formula  space group  case  theory  remark  result
In2O3 in the amorphous state  -  In atom (with a share of the trapped electrons; neighbours O at 2.11, 2.24, 2.36 and 2.37 Å; nearest metal In at 2.82 Å; 2.71 Å from the defect) at interstitial H (charge -1; as a hydroxyl; nearest metals In at 2.5 Å, In at 2.6 Å, In at 2.7 Å, In at 2.8 Å and In at 2.9 Å)  r²SCAN  such values missed their lab check, which had only other elements; a learned potential made the glass; it may ionize in a larger cell; metals trap two of the electrons, and in HSE06 such forms are almost never as stable as charge +1; includes a lasting rearrangement of the glass  quadrupole coupling C_Q of ¹¹⁵In -282 MHz; field-gradient asymmetry η 0.32
Sr-substituted polar orthorhombic ZrO2 with Sr on 6.25% of cation sites and 3.12% of the O sites vacant to compensate it  -  in-plane lattice fixed to the polar phase's (111) plane at +2% biaxial strain, most stable orientation of this phase, one Zr30Sr2O62 special quasirandom structure  r2SCAN+rVV10  not checked against measurements; the best-oriented polar phase is strongly distorted  shortest edge of the pseudocubic cell 5.130 Å; middle edge of the pseudocubic cell 5.160 Å; longest edge of the pseudocubic cell 5.284 Å
Se-doped SnO2 (P42/mnm, 1.04% of O sites substituted, 5.7×10²⁰ cm⁻³)  -  periodic neutral doping, host r2SCAN lattice, single mirror plane at the site, without spin-orbit coupling  r²SCAN  not checked against measurements; another form is close in energy, and other methods may prefer it  number of free carriers per dopant in the host's bands 0.00
HfO2  Pca21  Ta on Hf's site next to Y on Hf's site, charge -1, spin 1/2, about C1 symmetry, nucleus: Hf with 7 O at 2.03 to 2.24 Å, 3.39 Å from the atom with the most spin  HSE  hardly checked against measurements for such a metal; the electron may be partly the host's own; the isotropic part lacks core polarization  isotropic ¹⁷⁷Hf hyperfine coupling a 8.02 MHz; axial ¹⁷⁷Hf hyperfine coupling b (A∥ = a + 2b) -0.29 MHz
reaction cyclo[CCCHCHCHCH]* → CCHCHCHCHC* on Mo/Si-terminated tetragonal MoSi2(110)  -  -  optB88-vdW//rev-vdW-DF2  the same calculation in rev-vdW-DF2 missed its lab check  activation barrier from the adsorbed reactant 2.06 eV
amorphous SiO2 with 1.4 free OH per nm²  -  one impact of a neutral 5 eV F atom, incident along the normal, aimed at a point 0.1 Å from the highest Si atom, on a line that passes 1.28 Å from O at the top and 1.96 Å from H 0.1 Å above the top, slab at 0 K  RPBE on r2SCAN geometries  not checked against measurements; one trajectory, not a mean; a learned potential made the glass  lasting energy change (of the relaxed slab holding the F and whatever left it, at rest, over the untouched slab and the free projectile) -1.10 eV
InAl3As4  P-43m  Mg on In's site, an ordered alloy, with the pure elements as reservoirs  HSE  not checked against measurements  formation energy with Fermi level in mid gap -0.29 eV; most stable charge with Fermi level in mid gap -1 e; formation energy with Fermi level at valence band top (charge -1) 0.78 eV
aluminium nitride (AlN)  -  Hf–Hf defect pair (Hf_Al–Hf_Al), charge -1, spin 1/2, about Cs symmetry, nucleus: Al with 4 N at 1.86 to 1.90 Å, 3.14 Å from the atom with the most spin, mean of 2 alike  PBEsol on HSE06 geometries  -  quadrupole coupling eQVzz/h of ²⁷Al 1.16 MHz; net spin on the atom (in its Voronoi cell) 0.004 electrons
rutile SnO2, clean (110) surface  -  ordered monolayer of the carboxylic acid C3H6O2 (R-COOH → RCOO* + H*, R = ethyl, H* on a surface anion), molecules packed at 4.66 per nm², 2 to a cell  rev-vdW-DF2  sensitive to the slab's thickness; not every molecule is bonded to the surface; protons moved, so the layer isn't quite the equation's product  mean number of bonds to the surface 1 per molecule; mean bond length from the molecule's O to the surface's Sn 2.17 Å
α-aluminium oxide  -  Rh substitutional on Al (Rh_Al), charge -3, spin 1/2, about C1 symmetry, nucleus: Al with 3 O at 1.78 Å, 2.29 Å from the atom with the most spin  r2SCAN on HSE06 geometries  this charge is never the stable one; the isotropic part lacks core polarization  isotropic ²⁷Al hyperfine coupling a -65.7 MHz; axial ²⁷Al hyperfine coupling b (A∥ = a + 2b) -2.12 MHz
alpha-quartz germanium oxide  P3_121  P substitutional on Ge (P_Ge), q = +1, point group C2  HSE06 at r2SCAN's lattice  -  mean distance from P to 4 O neighbours (for the defect's P) 1.537 Å
interstitial La in amorphous HfSiO4  -  q = +1, E_F = E_g/2 above the VBM, average of the lowest-energy sites of all cells  r²SCAN  not checked against measurements; a learned potential made the glass; charge or spin leaves the guest in some cells  solution energy (against bulk La) -3.21 eV; solution energy (against a free La atom) -7.14 eV
(100) germanium substrate, originally bare with buckled dimers in a p(2×2) pattern, that has taken up 6.3 × 10¹⁴ Br atoms cm⁻²  -  recoil ejection of Br from the surface, Br recoil perpendicular to and away from the surface, outermost site, 1 Br–Ge surface bond, cell area 1.28 nm², 0 K  PBEsol on r2SCAN geometries  the same calculation in r2SCAN missed its lab check on differences between elements' cohesive energies  frozen-atom removal energy (to take neutral Br far away with every atom frozen) 3.33 eV
S migration (inward) at PtSi(011) (Si termination)  -  b < a < c, 1.3 × 10¹⁴ cm⁻² S, initial state the most stable surface site, final state the most stable site up to 2.37 Å deep  r2SCAN+rVV10 + harmonic transition-state theory on rescaled rev-vdW-DF2 geometries and vibrations  not checked against measurements; the saddle leads to a state with a displaced host atom  log10 of the rate constant in s⁻¹ (200 °C) -35.1; log10 of the rate constant in s⁻¹ (300 °C) -26.9; log10 of the rate constant in s⁻¹ (400 °C) -21.1
monoclinic ZrO2, space group P21/c, with Mg on 6.25% and W on 6.25% of cation sites  -  cell and ions relaxed to zero stress, single Zr28Mg2W2O64 SQS cell  r2SCAN+rVV10  -  effective coordination number of O 3.3; mean bond length of O 2.121 Å
extra Sb atom in PSG with P:Si = 1:8  -  0 charge state, average over supercells  r²SCAN  the glass is a bond-switching model  Bader charge of Sb (at the start of migration) 0.98 e; net spin moment (at the start of migration) 1.7 μB; distance from Sb to its nearest atom (at the start of migration) 2.42 Å; strain energy of the glass (at the start of migration) 4.18 eV
interstitial F in amorphous In-Zn oxide (In:Zn = 1:2)  -  mean over sites  DD-PBE0  a learned potential made the glass; not checked against measurements; a lower hop is often missed; one hop doesn't show how mobile it is  lowest single-hop barrier (charge -1, F moves to another place) 0.98 eV
ordered Ga0.75Al0.25P  P-43m  Fe substitutional on Al (Fe_Al), alloy with ordered site occupancies  r2SCAN with HSE06 band edges  a charge may not be stable; this method missed its lab check  lowest stable charge -2 e
cubic yttrium(III) oxide  -  Cl substitutional on O (Cl_O), charge 0, spin 1/2, about C1 symmetry, nucleus: Y with 6 O at 2.27 to 2.34 Å, 3.62 Å from the atom with the most spin  DD-PBE0 on HSE06 geometries  hardly checked against measurements for such a metal; the orbital term is left out, and may be large; the isotropic part lacks core polarization  isotropic ⁸⁹Y hyperfine coupling a -23.0 MHz; axial ⁸⁹Y hyperfine coupling b (A∥ = a + 2b) -1.41 MHz
magnesia (MgO)  -  P interstitial defect (P_i), defect charge of -1  PBEsol (partly with r2SCAN force constants) + T-matrix  not checked against measurements; the defect's scattering is probably a little low; a charged defect's resonance can depend on the cell's size  lowest resonant phonon-scattering frequency (sharp or broad, from the scattering phase shifts) 3.6 THz
ruthenium monosilicide (RuSi)  Pm-3m  Rh diffusion by exchange with a vacancy, at a Si lattice site with a paired Si vacancy, rich limits bounded by the pure elements or by spontaneously forming vacancies, no competing compounds included  RPBE on r2SCAN geometries  the same calculation in r2SCAN missed its lab check; an upper bound; diffusion in real samples may be far faster  activation energy of diffusion with equilibrium vacancies (Ru-rich) 1.90 eV; activation energy of diffusion with equilibrium vacancies (Si-rich) 2.37 eV
amorphous Ga-Zn mixed oxide with a molar Ga-to-Zn ratio of 1:1  -  O atom (bonded to 1 Ga and 2 Zn; 3.50 Å from the defect) at an O vacancy (charge +2; the missing O was bonded to 1 Ga and 3 Zn; nearest metals Ga at 2.1 Å, Zn at 2.2 Å, Zn at 2.3 Å, Zn at 2.4 Å and Zn at 3.7 Å)  HSE06 on r2SCAN geometries  such values missed their lab check; a learned potential made the glass  quadrupole coupling C_Q of ¹⁷O 5.62 MHz
amorphous 1:2:1 indium-gallium-zinc oxide  -  O atom (bonded to 2 Ga and 1 Zn at 1.82 to 1.95 Å), pristine, quenched model 7  r²SCAN  such values missed their lab check; a learned potential made the glass  quadrupole coupling C_Q of ¹⁷O -4.90 MHz; field-gradient asymmetry η 0.63
amorphous 10:1:1 indium-gallium-zinc oxide  -  O atom (bonded to 3 In; 3.80 Å from the defect) at an O vacancy holding one H (charge +1; as H on metal; the missing O was bonded to 1 In, 1 Ga and 1 Zn; nearest metals Ga at 1.8 Å, Zn at 2.0 Å, In at 2.2 Å, In at 3.3 Å and In at 3.7 Å)  LAK on r2SCAN geometries  such values missed their lab check; a learned potential made the glass; the structure isn't a minimum in HSE06  quadrupole coupling C_Q of ¹⁷O 3.88 MHz
free-standing (111) slab of polar orthorhombic (Pca21) HfO2 with 6 cation layers  -  polar axis c, with 1 × (OH⁻ added on the positive face and H⁺ added on the negative face), doped with 1 Al for Hf and 1 interstitial H per 45 Å² cell, dopants in the middle layers  r2SCAN+rVV10  not checked against measurements  mean change on doping in the bond vectors of cation layer 1 (counted from the polarization's positive face) 0.02 Å; mean change on doping in the bond vectors of cation layer 2 (counted from the polarization's positive face) 0.03 Å; mean change on doping in the bond vectors of cation layer 3 (counted from the polarization's positive face) 0.11 Å; mean change on doping in the bond vectors of cation layer 4 (counted from the polarization's positive face) 0.23 Å; mean change on doping in the bond vectors of cation layer 5 (counted from the polarization's positive face) 0.06 Å; mean change on doping in the bond vectors of cation layer 6 (counted from the polarization's positive face) 0.01 Å
O-vacancy defect near the interface between HfO2 and Si(001)  -  1.1 Å into the amorphous HfO2 from interface 1, the upper (001) face of Si against HfO2, total charge 0, reaction: the O vacancy + H2 → 2 H on its cations  r²SCAN  one path at one site in one model; the bonds that change differ from those named; not checked against measurements  energy of the final state relative to the neutral site alone and H2 in the gas -0.09 eV
clean Si0.25Ge0.75(001)-2×1  -  band of the wag of AsH2 bonded to Si (one mode per cell) at the reacting site after the step AsH3(g) → AsH2* + H* (at the two atoms of one dimer (bare Si and bare Si)), 2.5 nm² cell  GGA-PBEsol  not checked against measurements; the product may have lower forms  infrared intensity (per cell, field normal to the surface) 4.7 km/mol
interstitial hydrogen near the interface between Al2O3 and Ge(001)  -  0.2 Å into the Ge from interface 1, the upper (001) face of Ge against Al2O3, bonded to 1 O at charge +1, bonded to 1 Ge at charge -1, Fermi level at the VBM of Ge, against H2 molecules  HISS  one site in one model; not converged with the cell's size; not checked against measurements  formation energy (charge 0) 0.51 eV
HfO2 in the orthorhombic Pbcn structure with 6.25% Ba and 12.5% Nb substitution on the cation sublattice  -  cell and ions relaxed to zero stress, single Hf26Nb4Ba2O64 SQS cell  HSE06 on r2SCAN+rVV10 geometries  not checked against measurements  highest filled level relative to the polar Pca21 phase's (aligned at the anions) -0.65 eV; lowest empty level relative to the polar Pca21 phase's (aligned at the anions) 0.06 eV
intermediate in the aqueous oxidation of the Si-Si bond of SiH-Si at a corner of a ten-atom cage cut from silicon and capped with H, as on a (111) face (a cluster model of silicon) by ClO⁻  -  3 further explicit waters, etchant at 1 mol/L, multistep oxidation; at this point: with the bond whole  ωB97M-V/SMD//B3LYP-D4  -  Si-Si Wiberg bond order (bond to the leaving group) 0.92; intrinsic atomic orbital charge on the central Si -0.01 e; intrinsic atomic orbital charge on the leaving Si 0.48 e
amorphous Si2N2O with 1.7 NH2, 3.4 OH and 3.4 NH per nm², after adsorbing 6.8 HF per nm²  -  1.18 nm² cell  r2SCAN+rVV10  a rebuilt layer, which a real surface needn't reach; from a provisional projection; one patch of a glass that a learned potential made; the starting surface has a lower form  mean H-N ICOHP (added H bonded to 1 N) -9.01 eV; mean H-N bond order ICOBI (added H bonded to 1 N) 0.85
IrH(PF3)4(g) + 4 N2O(g) = Ir(s) + 4 POF3(g) + (1/2) H2(g) + 4 N2(g)  -  -  rev-vdW-DF2  this method missed its lab check, putting depositions too far uphill  electronic reaction energy -10.18 eV; reaction free energy with each gas at 1 bar (200 °C) -12.73 eV; reaction free energy with each gas at 1 bar (300 °C) -13.20 eV; reaction free energy with each gas at 1 bar (400 °C) -13.67 eV